{"compound": "CsKSiF6", "space_group": "F-43m", "method": "DFT (PBEsol)", "effective mass of electrons [m0]": 0.54}
{"compound": "NRuW(100) surface", "space_group": "P4/nmm", "system": "4.2 Å slab", "method": "DFT (r2SCAN)", "mean nearest-neighbour (NN) spacing [angstrom]": 1.996, "film thickness t from the outermost nuclear positions [angstrom]": 3.169, "minimum distance between any two atoms [angstrom]": 1.898}